## LaVO3 (lanthanum vanadium trioxide) in Pnma, (010) slab
DFT (r2SCAN) results
remark: may be polar
surface energy: 1.53 J/m²

## Sc2PtGe6 in Cmmm, (130) slab
DFT (r2SCAN) results
surface energy: 0.97 J/m²

## GaTi3N3 in P4/nmm, (001) slab
DFT (r2SCAN) results
surface energy: 0.25 J/m²

## NiCu2Zn in P4/mmm, (001) slab, spin polarization neglected
DFT (r2SCAN) results
surface energy: 1.81 J/m²

## AgAuSe in C2/m, (10-1) slab
DFT (r2SCAN) results
surface energy: 0.38 J/m²

## Ni5ZnIn2N2 in I4/mmm, (103) slab, spin polarization neglected
DFT (r2SCAN) results
remark: perhaps lowered by a distortion
surface energy: 0.70 J/m²

## Ba4TiN4 in P-1, (110) slab
DFT (r2SCAN) results
surface energy: 0.58 J/m²

## MgAl3As3Te in P3m1, (0001) slab
r²SCAN+rVV10 results
remark: may be polar
surface energy: 0.70 J/m²